Calculated properties

crystal  case  method  net spin on all the Ga atoms [electrons]  net spin on all the Hf atoms [electrons]  net spin on all the Li atoms [electrons]  net spin on all the O atoms [electrons]
beta-Ga2O3  Ga-site Hf paired with Ga-site Li, 0 charge state, spin-1/2, at Ga sites with 6 and 6 O neighbors at average distances of 2.00 and 2.00 Å respectively, near-C1 symmetry  DD-PBE0 on HSE06 geometries  -0.01  0.00  0.00  1.01